Simulation summary

Within r2SCAN+rVV10, the reaction Ga-O + H2O → Ga-OH + H-O of one molecule with one Ga-O bond in vitreous Ga₂O₃ (in the absence of the molecule, at one typical unreacted 1.84 Å bond, where the Ga to be attacked has 5 O ligands and the leaving O binds 3 Ga at 99° and 129° to that bond) (remark: a learned potential made the glass) is found to have a Bader effective charge of the Ga being attacked of 1.94 e and a Bader charge of the leaving oxygen of -1.28 e.